Computed values

rutile (100) TiO₂/SiO₂ SL, 2 and 2 cation planes in turn, stress-free, space group Pmn21, the ideal rutile cell's axes | PBEsol on r2SCAN+rVV10 geometries (remark: this method missed its lab check) | a-axis high-frequency permittivity ε∞: 5.06 | high-frequency dielectric constant along b: 5.13 | optical dielectric constant along the c axis: 6.56
Ruddlesden-Popper-type Sr₄Ti₃O₁₀, stress-free, space group Cmce, the ideal Ruddlesden-Popper cell's axes a ≤ b | PBEsol (remark: the same calculation in PBEsol on the r2SCAN+rVV10 structure missed its lab check) | a-axis high-frequency permittivity ε∞: 5.74 | high-frequency dielectric constant along b: 5.74 | optical dielectric constant along the c axis: 5.51
Ruddlesden-Popper-type Sr₂ZrO₄, (001) film at -2% biaxial strain, space group Pbca, the ideal Ruddlesden-Popper cell's axes a ≤ b | PBEsol on r2SCAN+rVV10 geometries (remark: this method missed its lab check) | a-axis high-frequency permittivity ε∞: 4.23 | high-frequency dielectric constant along b: 4.23 | optical dielectric constant along the c axis: 4.20
perovskite BaTiO3 with 2 Hf for Ti in 8 formula units, one quasi-random cell, stress-free, space group Cm, pseudocubic axes a ≤ b ≤ c | LDA (remark: the same calculation in PBEsol on the r2SCAN+rVV10 structure missed its lab check) | a-axis high-frequency permittivity ε∞: 5.72 | high-frequency dielectric constant along b: 5.72 | optical dielectric constant along the c axis: 5.43
rutile (110) TiO₂/GeO₂ SL, 1 and 3 cation planes in turn, stress-free, space group Pmm2, the ideal rutile cell's axes a ≤ b | LDA (remark: the same calculation in PBEsol on the r2SCAN+rVV10 structure missed its lab check) | a-axis high-frequency permittivity ε∞: 4.90 | high-frequency dielectric constant along b: 4.90 | optical dielectric constant along the c axis: 5.62
perovskite polymorph of BaZrO₃, (001) film at +3% biaxial strain, space group Ima2, pseudocubic axes a ≤ b | PBEsol (remark: the same calculation in PBEsol on the r2SCAN+rVV10 structure missed its lab check) | a-axis high-frequency permittivity ε∞: 4.91 | high-frequency dielectric constant along b: 4.91 | optical dielectric constant along the c axis: 4.95
anatase TiO₂ co-doped with 3 Ga and 3 Ta on Ti sites per 8 formula units, one quasi-random cell, stress-free, space group P1, the ideal anatase cell's axes a ≤ b | LDA (remark: the same calculation in PBEsol on the r2SCAN+rVV10 structure missed its lab check) | a-axis high-frequency permittivity ε∞: 5.00 | high-frequency dielectric constant along b: 5.38 | optical dielectric constant along the c axis: 4.75
rutile modification of TiO₂, (100) film strained 25% of the way to the lattice of RuO2, space group Pnnm, the ideal rutile cell's axes | LDA (remark: the same calculation in PBEsol on the r2SCAN+rVV10 structure missed its lab check) | a-axis high-frequency permittivity ε∞: 7.57 | high-frequency dielectric constant along b: 7.54 | optical dielectric constant along the c axis: 8.89
perovskite cell of 8 SrHfO₃ units with 6 of its strontium atoms replaced by barium, one quasi-random cell, stress-free, space group Pmma, pseudocubic axes a ≤ b ≤ c | LDA (remark: the same calculation in PBEsol on the r2SCAN+rVV10 structure missed its lab check; its symmetry isn't settled) | a-axis high-frequency permittivity ε∞: 4.65 | high-frequency dielectric constant along b: 4.66 | optical dielectric constant along the c axis: 4.74
rutile-type TiO₂ with 1 Al on the Ti sublattice and 1 F on the O sublattice per 8-formula-unit cell, lowest arrangement found, (110) film clamped to the lattice of SnO2, space group P1, the ideal rutile cell's axes a ≤ b | PBEsol (remark: the same calculation in PBEsol on the r2SCAN+rVV10 structure missed its lab check) | a-axis high-frequency permittivity ε∞: 5.91 | high-frequency dielectric constant along b: 5.79 | optical dielectric constant along the c axis: 5.96
rock-salt SrO, stress-free, space group Fm-3m, pseudocubic axes a ≤ b ≤ c | LDA (remark: the same calculation in PBEsol on the r2SCAN+rVV10 structure missed its lab check) | a-axis high-frequency permittivity ε∞: 3.88 | high-frequency dielectric constant along b: 3.88 | optical dielectric constant along the c axis: 3.88
Al-substituted rutile TiO₂ (8-f.u. supercell, 2 Al_Ti, 1 oxygen vacancy), lowest arrangement found, (101) film at +2% biaxial strain, space group P1, the ideal rutile cell's axes | PBEsol on r2SCAN+rVV10 geometries (remark: this method missed its lab check) | a-axis high-frequency permittivity ε∞: 5.39 | high-frequency dielectric constant along b: 5.43 | optical dielectric constant along the c axis: 6.46
SrTiO₃ in the perovskite structure with 1 Mg and 2 La substituting for Ti and Sr, respectively, per 8 f.u., lowest arrangement found, stress-free, space group P1, pseudocubic axes a ≤ b ≤ c | PBEsol on r2SCAN+rVV10 geometries (remark: this method missed its lab check) | a-axis high-frequency permittivity ε∞: 5.89 | high-frequency dielectric constant along b: 5.85 | optical dielectric constant along the c axis: 5.88
rutile TiO₂ with 1 Ti replaced by Ge in a supercell of 8 formula units, stress-free, space group C2/m, the ideal rutile cell's axes a ≤ b | LDA (remark: the same calculation in PBEsol on the r2SCAN+rVV10 structure missed its lab check) | a-axis high-frequency permittivity ε∞: 6.94 | high-frequency dielectric constant along b: 6.94 | optical dielectric constant along the c axis: 8.23
perovskite cell of 8 SrTiO₃ units with 2 of its strontium atoms replaced by barium, one quasi-random cell, stress-free, space group Cm, pseudocubic axes a ≤ b ≤ c | LDA (remark: the same calculation in PBEsol on the r2SCAN+rVV10 structure missed its lab check; its symmetry isn't settled) | a-axis high-frequency permittivity ε∞: 6.35 | high-frequency dielectric constant along b: 6.32 | optical dielectric constant along the c axis: 6.32
Al-substituted rutile TiO₂ (16-f.u. supercell, 2 Al_Ti, 1 oxygen vacancy), lowest arrangement found, (110) film strained 50% of the way to the lattice of RuO2, space group Cm, the ideal rutile cell's axes a ≤ b | LDA (remark: the same calculation in PBEsol on the r2SCAN+rVV10 structure missed its lab check; the rutile cell can't hold a distortion that may lower it; for one orientation of the dopants) | a-axis high-frequency permittivity ε∞: 6.37 | high-frequency dielectric constant along b: 6.37 | optical dielectric constant along the c axis: 7.54
anatase TiO₂ co-doped with 1 Sc and 1 V on Ti sites per 8 formula units, lowest arrangement found, stress-free, space group P-42m, the ideal anatase cell's axes a ≤ b | LDA (remark: the same calculation in PBEsol on the r2SCAN+rVV10 structure missed its lab check) | a-axis high-frequency permittivity ε∞: 6.93 | high-frequency dielectric constant along b: 6.93 | optical dielectric constant along the c axis: 6.43
rutile TiO2 with 1 Zr for Ti in 8 formula units, (110) film clamped to the lattice of RuO2, space group P1, the ideal rutile cell's axes a ≤ b | PBEsol (remark: the same calculation in PBEsol on the r2SCAN+rVV10 structure missed its lab check; functionals give different space groups; for one orientation of the dopants) | a-axis high-frequency permittivity ε∞: 7.09 | high-frequency dielectric constant along b: 7.09 | optical dielectric constant along the c axis: 8.11
a (111) superlattice of perovskite SrTiO3 and SrSnO3, 1 and 1 cation planes in turn, stress-free, space group P21/c, pseudocubic axes a ≤ b ≤ c | PBEsol (remark: the same calculation in PBEsol on the r2SCAN+rVV10 structure missed its lab check) | a-axis high-frequency permittivity ε∞: 5.01 | high-frequency dielectric constant along b: 5.03 | optical dielectric constant along the c axis: 5.03
anatase TiO₂ co-doped with 2 Ga and 2 Ta on Ti sites per 8 formula units, lowest arrangement found, stress-free, space group C2/m, the ideal anatase cell's axes a ≤ b | PBEsol (remark: the same calculation in PBEsol on the r2SCAN+rVV10 structure missed its lab check) | a-axis high-frequency permittivity ε∞: 5.71 | high-frequency dielectric constant along b: 5.55 | optical dielectric constant along the c axis: 5.27
rutile TiO2 with 1 Ta for Ti and 1 N for O in 8 formula units, lowest arrangement found, stress-free, space group Cm, the ideal rutile cell's axes a ≤ b | PBEsol (remark: the same calculation in PBEsol on the r2SCAN+rVV10 structure missed its lab check) | a-axis high-frequency permittivity ε∞: 7.29 | high-frequency dielectric constant along b: 7.29 | optical dielectric constant along the c axis: 8.52
rutile TiO2 with 2 Y for Ti and 1 Mo for Ti in 8 formula units, lowest arrangement found, stress-free, space group Imm2, the ideal rutile cell's axes a ≤ b | PBEsol on r2SCAN+rVV10 geometries (remark: this method missed its lab check) | a-axis high-frequency permittivity ε∞: 5.38 | high-frequency dielectric constant along b: 5.38 | optical dielectric constant along the c axis: 5.95
rutile TiO₂ with 1 Ti replaced by Si in a supercell of 8 formula units, (101) film clamped to the lattice of IrO2, space group P-1, the ideal rutile cell's axes | PBEsol on r2SCAN+rVV10 geometries (remark: this method missed its lab check) | a-axis high-frequency permittivity ε∞: 6.82 | high-frequency dielectric constant along b: 6.64 | optical dielectric constant along the c axis: 8.06
perovskite cell of 8 SrTiO₃ units with 1 of its titanium atoms replaced by germanium, stress-free, space group R-3, pseudocubic axes a ≤ b ≤ c | PBEsol on r2SCAN+rVV10 geometries (remark: this method missed its lab check; its symmetry isn't settled) | a-axis high-frequency permittivity ε∞: 6.03 | high-frequency dielectric constant along b: 6.03 | optical dielectric constant along the c axis: 6.03